Simulation summary

anatase (TiO2), under biaxial strain of +1.6% in the (001) plane
functional: DFT (PBEsol)
lattice strain perpendicular to the (001) planes: -2.264 %

scheelite HfGeO4, under biaxial strain of +1.2% in the (001) plane
functional: r2SCAN meta-GGA
lattice strain perpendicular to the (001) planes: -0.986 %

Cs2SeI4 (#139), under biaxial strain of +1.2% in the (001) plane
functional: r2SCAN meta-GGA
lattice strain perpendicular to the (001) planes: -0.993 %

CsCaP (#129), under biaxial strain of -0.5% in the (001) plane
functional: r2SCAN meta-GGA
lattice strain perpendicular to the (001) planes: 0.430 %

BeHg3S4 (#121), under biaxial strain of +1% in the (001) plane
functional: HSE06 hybrid DFT
lattice strain perpendicular to the (001) planes: -1.312 %

TaVTi4Ga2 (#139), under biaxial strain of -1% in the (001) plane
functional: r2SCAN meta-GGA
lattice strain perpendicular to the (001) planes: 1.582 %

Ti4RuPd (#123), under biaxial strain of -2% in the (001) plane
functional: r2SCAN meta-GGA
lattice strain perpendicular to the (001) planes: 2.361 %

FePd (#141), under biaxial strain of -0.5% in the (001) plane
functional: r2SCAN meta-GGA
lattice strain perpendicular to the (001) planes: 0.682 %

ordered Hg0.5Zn0.5Te (#115), under biaxial strain of -1.5% in the (001) plane
functional: r2SCAN meta-GGA
lattice strain perpendicular to the (001) planes: 1.776 %

La3Ga2 (#139), under biaxial strain of +1.5% in the (001) plane
functional: r2SCAN meta-GGA
lattice strain perpendicular to the (001) planes: -2.309 %

CuInSiS4 (I-4), +0.5% biaxial strain in the (001) plane
functional: r2SCAN meta-GGA
lattice strain perpendicular to the (001) planes: -0.628 %

ScPdCuGe2 (I-4m2), -3.6% biaxial strain in the (001) plane
functional: r2SCAN meta-GGA
lattice strain perpendicular to the (001) planes: 3.603 %

MgLiCuSnS4 (#82), under biaxial strain of +2% in the (001) plane
functional: HSE06 hybrid DFT
lattice strain perpendicular to the (001) planes: -2.594 %

MgZrN2 (I41/amd), -2% biaxial strain in the (001) plane
functional: r2SCAN meta-GGA
lattice strain perpendicular to the (001) planes: 1.997 %

Cu2ScAlSe4 (#121), under biaxial strain of +1% in the (001) plane
functional: r2SCAN meta-GGA
lattice strain perpendicular to the (001) planes: -1.447 %

ordered LiCl0.5I0.5 (#122), under biaxial strain of -1.5% in the (001) plane
functional: r2SCAN meta-GGA
lattice strain perpendicular to the (001) planes: 1.894 %

YScIn2N4 (#123), under biaxial strain of +1.2% in the (001) plane
functional: r2SCAN meta-GGA
lattice strain perpendicular to the (001) planes: -0.890 %

ordered Mg0.5Cd0.5SiP2 (#82), under biaxial strain of +2.4% in the (001) plane
functional: HSE06 hybrid DFT
lattice strain perpendicular to the (001) planes: -3.244 %

CaCo2Si2 (#139), under biaxial strain of +1.2% in the (001) plane
functional: r2SCAN meta-GGA
lattice strain perpendicular to the (001) planes: -0.891 %

SnTaNbO6 (#8), under biaxial strain of -1% in the (001) plane
functional: HSE06 hybrid DFT
lattice strain perpendicular to the (001) planes: 1.528 %

Pt5Au (#123), under biaxial strain of +2.4% in the (001) plane
functional: r2SCAN meta-GGA
lattice strain perpendicular to the (001) planes: -3.863 %

Ba2InO3Br (P4/nmm), -2% biaxial strain in the (001) plane
functional: r2SCAN meta-GGA
lattice strain perpendicular to the (001) planes: 2.549 %

TaP (#109), under biaxial strain of -0.8% in the (001) plane
functional: r2SCAN meta-GGA
lattice strain perpendicular to the (001) planes: 0.821 %

MgNb2Ni3 (#123), under biaxial strain of -1.6% in the (001) plane
functional: r2SCAN meta-GGA
lattice strain perpendicular to the (001) planes: 1.712 %

CdSnAs2 (#115), under biaxial strain of -1.2% in the (001) plane
functional: r2SCAN meta-GGA
lattice strain perpendicular to the (001) planes: 1.317 %

ordered Sn0.125Si0.875 (#115), under biaxial strain of +2.4% in the (001) plane
functional: r2SCAN meta-GGA
lattice strain perpendicular to the (001) planes: -1.843 %

CoNi2 (#139), under biaxial strain of +1% in the (001) plane
functional: r2SCAN meta-GGA
lattice strain perpendicular to the (001) planes: -1.053 %

LaHg3Al (#107), under biaxial strain of -1% in the (001) plane
functional: r2SCAN meta-GGA
lattice strain perpendicular to the (001) planes: 1.097 %

BaTeSe2 (P4mm), +1% biaxial strain in the (001) plane
functional: r2SCAN meta-GGA
lattice strain perpendicular to the (001) planes: -0.356 %

ordered In2Sb0.5P0.5Bi (#82), under biaxial strain of +2% in the (001) plane
functional: r2SCAN meta-GGA
lattice strain perpendicular to the (001) planes: -2.240 %

K3VO4 (#121), under biaxial strain of +2% in the (001) plane
functional: r2SCAN meta-GGA
lattice strain perpendicular to the (001) planes: -3.168 %

TmBi2O4Br (P4/mmm), -0.75% biaxial strain in the (001) plane
functional: DFT (PBEsol)
lattice strain perpendicular to the (001) planes: 0.623 %